First-principles data

| formula | space group | case | functional | remark | isotropic on-site force constant of Cr [eV/Å²] |
|---|---|---|---|---|---|
| diamond cubic Si | Fd-3m | Cr on Si's site, neutral, 2 unpaired electrons | DFT-PBEsol | from a small supercell, whose images affect the defect strongly | 11.1 |